First-principles data

Compound & System & Theory & Remark & Effective correlation energy U [eV] \\
\hline
one N atom replacing one O atom in amorphous In-Ga-Zn oxide (In:Ga:Zn atomic ratio 4:2:3) & oxygen site, original nearest neighbors: Zn 1.90 Å, In 2.05 Å, In 2.19 Å & HSE06 (relaxed in HSE06) & a learned potential made the glass; not checked against measurements, and a related check on crystals missed; one site in one model; may include the glass's own relaxation & -0.23 \\